Simulation summary

formula	system	functional	remark	result
free-standing (100) slab of nonpolar orthorhombic (Pbcn) HfO2 with 6 cation layers	indices based on a 4.9 × 5.7 × 5.2 Å unit cell, -1.5% in-plane biaxial strain, no adsorbates	r2SCAN on r2SCAN+rVV10 geometries	not checked against measurements	surface energy (mean of both faces, relative to the equally strained crystal) 2.25 J/m²; energy difference ΔE relative to the undeformed monoclinic (P21/c) bulk crystal 781.2 meV per cation; ΔE_bulk of the parent crystal at the same strain vs. the strain-free m-phase (P21/c) 107.4 meV per cation; magnitude of the vacuum-level offset between the two faces 0.00 eV
CHOH* → CH* + OH* on Co/Si-terminated CoSi(100)	-	r2SCAN+rVV10//rev-vdW-DF2	the same calculation in rev-vdW-DF2 missed its lab check; the slab's lower magnetic state isn't used	forward activation barrier from the adsorbed reactant 0.77 eV